formula & space group & case & theory & largest local spin magnetic moment μ$_{spin}$ [μ_B] \\
\hline
Rb4CoGe2O7 & P-1 & - & DFT (r2SCAN) & 2.630 \\
SrCaTiMnO$_6$ & Pmmm & (001) plane strained biaxially by +1.5% & DFT (r2SCAN) & 2.713 \\